Calculated properties

Ca<sub>4</sub>Bi<sub>2</sub>O (space group I4/mmm, #139) was studied in DFT (r2SCAN), where its density equals 5.33 g/cm³, its energy above competing phases equals -73 meV/atom and its cohesive energy equals 3.98 eV/atom.
Within DFT (r2SCAN), cubic perovskite cesium calcium chloride (space group Pm-3m, #221) is found to have a density of 2.93 g/cm³, an energy above competing phases of -22 meV/atom and a cohesive energy of 3.95 eV/atom. When it is measured, the density is 2.9 g/cm³.
β-potassium bismuth sulfide was studied in r2SCAN+rVV10, where its density equals 4.83 g/cm³, its energy above competing phases equals -74 meV/atom and its cohesive energy equals 3.36 eV/atom.
CaAlTaO<sub>5</sub> (space group C2/c, #15) was studied in DFT (r2SCAN), where its density equals 5.41 g/cm³, its energy above competing phases equals 6 meV/atom and its cohesive energy equals 6.78 eV/atom.
ZrMnAl (space group P63/mmc) was studied in DFT (r2SCAN), where its density equals 5.37 g/cm³, its cohesive energy equals 4.54 eV/atom and its states at Fermi level equals 0.41 per eV per atom.
Within DFT-PBE, K<sub>3</sub>BiO<sub>4</sub> (space group P2/c, #13) is found to have a density of 4.47 g/cm³, an energy above competing phases of 15 meV/atom and a cohesive energy of 3.49 eV/atom.
Within DFT (r2SCAN), ScNbAl2 (space group I4/mmm) is found to have a density of 4.52 g/cm³, a cohesive energy of 4.81 eV/atom and a states at Fermi level of 0.496 per eV per atom.
Within DFT (r2SCAN), CsRhPb<sub>4</sub> (space group I4/mcm, #140) is found to have a density of 8.51 g/cm³, an energy above competing phases of 0 meV/atom, a cohesive energy of 3.14 eV/atom and a states at Fermi level of 0.19 per eV per atom.
Within DFT (r2SCAN), CeWC<sub>2</sub> (space group Pnma, #62) is found to have a density of 10.71 g/cm³, an energy above competing phases of -37 meV/atom, a cohesive energy of 7.14 eV/atom and a states at Fermi level of 0.40 per eV per atom.
PrNiO<sub>3</sub> (space group Pnma, #62) was studied in DFT (r2SCAN), where its density equals 7.38 g/cm³, its energy above competing phases equals -109 meV/atom and its states at Fermi level equals 0.11 per eV per atom.
cubic NO2 (space group Im-3) was studied in r2SCAN+D4, where its density equals 2.01 g/cm³ and its energy above competing phases equals -67 meV/atom. Measurements on NO2 (Im-3) find a density of 1.979 g/cm³ (solid, 78 K).
Cu<sub>5</sub>O<sub>6</sub> (space group C2/m, #12) was studied in r2SCAN+rVV10, where its density equals 6.04 g/cm³, its energy above competing phases equals 34 meV/atom, its cohesive energy equals 4.14 eV/atom and its states at Fermi level equals 0.17 per eV per atom.
TlCuO<sub>2</sub> (space group R-3m, #166) was studied in DFT (r2SCAN), where its density equals 8.15 g/cm³, its cohesive energy equals 3.57 eV/atom and its states at Fermi level equals 0.265 per eV per atom.
Within DFT-PBE, hR24-tungsten triboride (space group R-3m, #166) is found to have a density of 10.49 g/cm³, an energy above competing phases of 100 meV/atom, a cohesive energy of 6.99 eV/atom and a states at Fermi level of 0.26 per eV per atom.
Mn<sub>6</sub>CoAl<sub>3</sub> (space group R-3m, #166) was studied in DFT (r2SCAN), where its density equals 5.68 g/cm³, its cohesive energy equals 3.68 eV/atom and its states at Fermi level equals 0.57 per eV per atom.
MnOsO4 (space group P2/c) was studied in r2SCAN+U, where its density equals 7.76 g/cm³ and its states at Fermi level equals 0.068 per eV per atom.
LuHBr<sub>2</sub> (space group R3m, #160) was studied in vdW-DF-cx, where its density equals 6.70 g/cm³.
Within r2SCAN+U+rVV10, Li<sub>7</sub>V<sub>2</sub>O<sub>2</sub>Cl<sub>9</sub> (space group P-1, #2) is found to have a density of 2.51 g/cm³ and an energy above competing phases of 88 meV/atom.
Within r2SCAN+rVV10, Nb<sub>3</sub>O<sub>5</sub>Cl<sub>5</sub> (space group P1, #1) (non-spin-polarized) is found to have a density of 3.46 g/cm³ and a cohesive energy of 5.41 eV/atom.
Within DFT (r2SCAN), K<sub>2</sub>Sn(NH<sub>2</sub>)<sub>6</sub> (space group R-3, #148) is found to have a density of 2.11 g/cm³, an energy above competing phases of -22 meV/atom and a cohesive energy of 3.30 eV/atom. Experiment gives K2Sn(NH2)6 (R-3m) a density of 2.15 g/cm³ (powder).
Within DFT (r2SCAN), spinel germanium nitride is found to have a density of 6.56 g/cm³, an energy above competing phases of 108 meV/atom and a cohesive energy of 4.46 eV/atom. When Ge3N4 (Fd-3m) is measured, the density is 6.57 g/cm³ (γ, spinel).
CoRhPd<sub>6</sub> (space group Fm-3m, #225) was studied in DFT (r2SCAN), where its density equals 11.44 g/cm³, its energy above competing phases equals 44 meV/atom, its cohesive energy equals 4.32 eV/atom and its states at Fermi level equals 1.11 per eV per atom.
CaMg<sub>9</sub>O<sub>10</sub> (space group Pmmm, #47) was studied in DFT (r2SCAN), where its density equals 3.55 g/cm³, its energy above competing phases equals 48 meV/atom and its cohesive energy equals 5.24 eV/atom.
Rb<sub>2</sub>TaNbSe<sub>6</sub> (space group Cm, #8) was studied in r2SCAN+rVV10, where its density equals 5.38 g/cm³, its cohesive energy equals 4.43 eV/atom and its states at Fermi level equals 0.074 per eV per atom.
Within DFT (r2SCAN), alpha-boron oxide (non-spin-polarized) is found to have a density of 2.53 g/cm³ and a cohesive energy of 6.72 eV/atom. As measured, B2O3 (B2O3-I (hexagonal), P3121) has a density of 2.56 g/cm³. As measured, B2O3 (hexagonal, P3121) has a cohesive energy of 6.4718 eV per atom (0 K).
BaCaMgAs<sub>2</sub> (space group Cmc2<sub>1</sub>, #36) was studied in r2SCAN+rVV10, where its density equals 4.18 g/cm³, its energy above competing phases equals -35 meV/atom and its cohesive energy equals 3.80 eV/atom.
Within DFT (r2SCAN), K<sub>2</sub>PdTe<sub>2</sub> (space group Cmc2<sub>1</sub>, #36) is found to have a density of 4.33 g/cm³, an energy above competing phases of 14 meV/atom and a cohesive energy of 3.00 eV/atom.
Within DFT (r2SCAN), LaMnGa<sub>2</sub>Al (space group I-4m2, #119) is found to have a density of 5.94 g/cm³, a cohesive energy of 3.87 eV/atom and a states at Fermi level of 0.391 per eV per atom.
Within DFT (r2SCAN), Ni2VSi (space group I4/mmm) is found to have a density of 7.17 g/cm³, a cohesive energy of 5.04 eV/atom and a states at Fermi level of 0.68 per eV per atom.
Within DFT (r2SCAN), Na2CaSiO4 (space group I-4) is found to have a density of 2.61 g/cm³, an energy above competing phases of 66 meV/atom and a cohesive energy of 5.20 eV/atom. Experiment gives Na2CaSiO4 (isometric, P213) a density of 2.79 g/cm³.
Within DFT (r2SCAN), NaLaSe<sub>2</sub> (space group R-3m, #166) is found to have a density of 4.64 g/cm³, an energy above competing phases of -61 meV/atom and a cohesive energy of 4.54 eV/atom.
Within HSEsol, ZrCu<sub>2</sub>P<sub>2</sub> (space group P-3m1, #164) is found to have a density of 6.16 g/cm³ and an energy above competing phases of -61 meV/atom.